formula  symmetry  method  remark  result
Rh5Si3  Pbam  optB88-vdW//rev-vdW-DF2  -  harmonic enthalpy of formation at 298 K -0.659 eV/atom
Ni3Si2  Cmcm  optB88-vdW//rev-vdW-DF2  -  harmonic enthalpy of formation at 298 K -0.431 eV/atom
niobium monoxide  Pm-3m  optB88-vdW//rev-vdW-DF2  not checked against measurements; has imaginary modes  harmonic enthalpy of formation at 298 K (from solid Nb and O2 gas at 1 bar) -2.229 eV/atom
epsilon-nickel nitride  -  rev-vdW-DF2  not checked against measurements  harmonic enthalpy of formation at 298 K (from solid Ni and N2 gas at 1 bar) -0.020 eV/atom
W3O8  Pbam  rev-vdW-DF2  not checked against measurements  harmonic enthalpy of formation at 298 K (from solid W and O2 gas at 1 bar) -2.228 eV/atom
wurtzite zinc oxide  P63mc  rev-vdW-DF2  not checked against measurements; has imaginary modes  harmonic enthalpy of formation at 298 K (from solid Zn and O2 gas at 1 bar) -1.539 eV/atom
discandium carbide  P-3m1  rev-vdW-DF2  not checked against measurements  harmonic enthalpy of formation at 298 K -0.506 eV/atom
rock-salt scandium nitride  -  RPBE//rev-vdW-DF2  not checked against measurements  harmonic enthalpy of formation at 298 K (from solid Sc and N2 gas at 1 bar) -1.716 eV/atom
Nb3Cl7  Cmce  rev-vdW-DF2  not checked against measurements  harmonic enthalpy of formation at 298 K (from solid Nb and Cl2 gas at 1 bar) -1.434 eV/atom
iridium(III) bromide  C2/m  r²SCAN+rVV10//rev-vdW-DF2  not checked against measurements; has imaginary modes  harmonic enthalpy of formation at 298 K (from solid Ir and Br2 gas at 1 bar) -0.605 eV/atom
Magnéli phase Ti7O13  -  RPBE//rev-vdW-DF2  not checked against measurements; has imaginary modes; open d shells are described poorly without a U; a lower electronic state may exist  harmonic enthalpy of formation at 298 K (from solid Ti and O2 gas at 1 bar) -2.797 eV/atom
alpha-Zr5Si4  -  RPBE//rev-vdW-DF2  -  harmonic enthalpy of formation at 298 K -0.895 eV/atom
Co2P  Pnma  r²SCAN+rVV10//rev-vdW-DF2  not checked against measurements  harmonic enthalpy of formation at 298 K (from solid Co and black phosphorus) -0.429 eV/atom
zirconium tribromide  P63/mcm  optB88-vdW//rev-vdW-DF2  not checked against measurements; has imaginary modes; open d shells are described poorly without a U  harmonic enthalpy of formation at 298 K (from solid Zr and Br2 gas at 1 bar) -1.702 eV/atom
B2 ruthenium aluminide  Pm-3m  r²SCAN+rVV10//rev-vdW-DF2  -  harmonic enthalpy of formation at 298 K -0.696 eV/atom
Pd15P2  R-3  rev-vdW-DF2  not checked against measurements; counts from a falsely ferromagnetic state of an element  harmonic enthalpy of formation at 298 K (from solid Pd and black phosphorus) -0.245 eV/atom
CoB  Pnma  r²SCAN+rVV10//rev-vdW-DF2  not checked against measurements  harmonic enthalpy of formation at 298 K -0.322 eV/atom
zinc-blende BP  F-43m  rev-vdW-DF2  not checked against measurements  harmonic enthalpy of formation at 298 K (from α-boron and black phosphorus) -0.441 eV/atom
B13N2  R-3m  rev-vdW-DF2  not checked against measurements; has imaginary modes; its phonons are doubtful  harmonic enthalpy of formation at 298 K (from α-boron and N2 gas at 1 bar) -0.225 eV/atom
monoclinic copper(II) fluoride  -  rev-vdW-DF2  not checked against measurements; open d shells are described poorly without a U  harmonic enthalpy of formation at 298 K (from solid Cu and F2 gas at 1 bar) -1.576 eV/atom
Co2Al9  P21/c  RPBE//rev-vdW-DF2  -  harmonic enthalpy of formation at 298 K -0.308 eV/atom
Sc7Cl10  C2/m  optB88-vdW//rev-vdW-DF2  not checked against measurements; has imaginary modes; open d shells are described poorly without a U  harmonic enthalpy of formation at 298 K (from solid Sc and Cl2 gas at 1 bar) -1.943 eV/atom
cubic titanium tetrabromide  -  RPBE//rev-vdW-DF2  not checked against measurements  harmonic enthalpy of formation at 298 K (from solid Ti and Br2 gas at 1 bar) -1.230 eV/atom
BN  P-6m2  RPBE//rev-vdW-DF2  not checked against measurements  harmonic enthalpy of formation at 298 K (from α-boron and N2 gas at 1 bar) -1.076 eV/atom